1. the gas-phase protolysis Sc(Me-amd)3 + HCl → Sc(Me-amd)2Cl + HMe-amd, HMe-amd: N,N'-dimethylacetamidine, Me-amd: N,N'-dimethylacetamidinate: r2SCAN-D4//ωB97X-D3(BJ) (remark: the same calculation in ωB97M-V missed its lab check on transition metals' reaction enthalpies) Δ<sub>r</sub>H(298 K) -48.5 kJ mol⁻¹
2. gas-phase reaction cyclo[CH2CH2CHCHCHCHCHCH] → cyclo[CCHCH2CHCHCHCHCH] + H2: PBE0-D3(BJ) (remark: not checked against measurements; a species has a lower, rearranged form) Δ<sub>r</sub>H(298 K) 124.0 kJ mol⁻¹, ΔS<sub>rxn</sub> (298 K, 1 bar) 130 J/(mol K)
3. gas-phase oxidative addition Rh(EtCp)(CO) + PH3 → RhH(EtCp)(PH2)(CO): PW6B95-D3(BJ)//ωB97X-D3(BJ) (remark: the same calculation in ωB97M-V missed its lab check on transition metals' reaction enthalpies) Δ<sub>r</sub>H(298 K) -164.9 kJ mol⁻¹
4. protonolysis reaction Mo(CH<sub>3</sub>O)<sub>2</sub>F<sub>4</sub>(g) + CH<sub>3</sub>OH(g) → Mo(CH<sub>3</sub>O)<sub>3</sub>F<sub>3</sub>(g) + HF(g): ωB97M-V//ωB97X-D3(BJ) (ωB97X-V for some structures) (remark: this method missed its lab check on transition metals' reaction enthalpies) Δ<sub>r</sub>H(298 K) 3.1 kJ mol⁻¹, Gibbs free energy of the products relative to the reactants at 100 °C and 1 bar 11.5 kJ mol⁻¹, Gibbs free energy of the products relative to the reactants at 200 °C and 1 bar 14.6 kJ mol⁻¹, Gibbs free energy of the products relative to the reactants at 300 °C and 1 bar 17.8 kJ mol⁻¹, Gibbs free energy of the products relative to the reactants at 400 °C and 1 bar 21.0 kJ mol⁻¹
5. protonolysis reaction SiH(CH<sub>3</sub>)(NH<sub>2</sub>)<sub>2</sub>(g) + NH<sub>3</sub>(g) → SiH(NH<sub>2</sub>)<sub>3</sub>(g) + CH<sub>4</sub>(g): ωB97M-V//ωB97X-D3(BJ) Δ<sub>r</sub>H(298 K) -70.0 kJ mol⁻¹, Gibbs free energy of the products relative to the reactants at 100 °C and 1 bar -62.2 kJ mol⁻¹, Gibbs free energy of the products relative to the reactants at 200 °C and 1 bar -60.1 kJ mol⁻¹, Gibbs free energy of the products relative to the reactants at 300 °C and 1 bar -57.9 kJ mol⁻¹, Gibbs free energy of the products relative to the reactants at 400 °C and 1 bar -55.8 kJ mol⁻¹
6. protonolysis reaction MoOClI<sub>3</sub>(g) + HI(g) → MoOI<sub>4</sub>(g) + HCl(g): ωB97M-V//ωB97X-D3(BJ) (remark: this method missed its lab check on transition metals' reaction enthalpies) Δ<sub>r</sub>H(298 K) 5.2 kJ mol⁻¹, Gibbs free energy of the products relative to the reactants at 100 °C and 1 bar 7.3 kJ mol⁻¹, Gibbs free energy of the products relative to the reactants at 200 °C and 1 bar 8.4 kJ mol⁻¹, Gibbs free energy of the products relative to the reactants at 300 °C and 1 bar 9.7 kJ mol⁻¹, Gibbs free energy of the products relative to the reactants at 400 °C and 1 bar 11.1 kJ mol⁻¹
7. gas-phase silylation Ni(CH2CHCH2)Cp + SiHCl3 → Ni(SiCl3)Cp + CH3CHCH2: PW6B95-D3(BJ)//ωB97X-D3(BJ) (remark: not checked against measurements; a ground state's spin is unsure) Δ<sub>r</sub>H(298 K) 33.7 kJ mol⁻¹
8. protonolysis reaction Mo(CH<sub>3</sub>O)F<sub>5</sub>(g) + CH<sub>3</sub>OH(g) → Mo(CH<sub>3</sub>O)<sub>2</sub>F<sub>4</sub>(g) + HF(g): PW6B95-D3(BJ)//ωB97X-D3(BJ) (remark: the same calculation in ωB97M-V missed its lab check on transition metals' reaction enthalpies) Δ<sub>r</sub>H(298 K) -28.4 kJ mol⁻¹